## Nb in Im-3m, Y migration by the vacancy mechanism, on Nb's site, paired with a vacancy of Nb
optB86b-vdW on r2SCAN geometries results
remark: not checked against measurements
migration energy for three-dimensional diffusion: 0.95 eV
highest transition-state energy among the impurity hops, referenced to the ground-state impurity–vacancy complex: 0.08 eV
E_b(solute–vacancy), with E_b > 0 for attraction: 0.96 eV